Simulation summary

Within DFT (r2SCAN), BaTiGeO5 (space group C2/c) (remark: elastically unstable) is found to have an elastic stiffness C44 of -32.8 GPa, an elastic stiffness C55 of 77.5 GPa, an elastic stiffness C66 of 48.0 GPa, an elastic stiffness C15 of 48.4 GPa, an elastic stiffness C25 of 3.8 GPa and an elastic stiffness C35 of -24.1 GPa. AsBaCrO₆ (space group P312) was studied in r2SCAN+U, where its elastic stiffness C11 equals 244 GPa, its elastic stiffness C12 equals 120 GPa, its elastic stiffness C13 equals 54.3 GPa, its elastic stiffness C33 equals 126 GPa, its elastic stiffness C44 equals 35.9 GPa and its elastic stiffness C15 equals -22.1 GPa. C₃H₉Br₂N (space group P2₁/c) was studied in r2SCAN+rVV10, where its elastic stiffness C44 equals 5.6 GPa, its elastic stiffness C55 equals 6.6 GPa, its elastic stiffness C66 equals 6.7 GPa, its elastic stiffness C15 equals -1.0 GPa, its elastic stiffness C25 equals -0.5 GPa and its elastic stiffness C35 equals 0.3 GPa. VB3 (space group C2/m) was studied in DFT (r2SCAN), where its elastic stiffness C46 equals -7.1 GPa. Within r2SCAN+rVV10, AgS₄TaTl₂ (space group P2₁/c) is found to have an elastic stiffness C44 of 10.4 GPa, an elastic stiffness C55 of 10.9 GPa, an elastic stiffness C66 of 11.6 GPa, an elastic stiffness C15 of 4.7 GPa, an elastic stiffness C25 of -0.3 GPa and an elastic stiffness C35 of -4.0 GPa. Within r2SCAN+U, BiMnVO5 (space group P-1) is found to have an elastic stiffness C24 of 3.9 GPa, an elastic stiffness C25 of 3.6 GPa, an elastic stiffness C26 of 2.7 GPa, an elastic stiffness C34 of 1.5 GPa, an elastic stiffness C35 of -20.8 GPa and an elastic stiffness C36 of 10.2 GPa. Within DFT (r2SCAN), AlCu₇Y₂ (space group P4̄m2) is found to have an elastic stiffness C11 of 124 GPa, an elastic stiffness C12 of 92.2 GPa, an elastic stiffness C13 of 96.1 GPa, an elastic stiffness C33 of 153 GPa, an elastic stiffness C44 of 41.4 GPa and an elastic stiffness C66 of 32.7 GPa. Within DFT (r2SCAN), Ag₂Sc₃Sn₄ (space group C2/m) is found to have an elastic stiffness C46 of 0.4 GPa.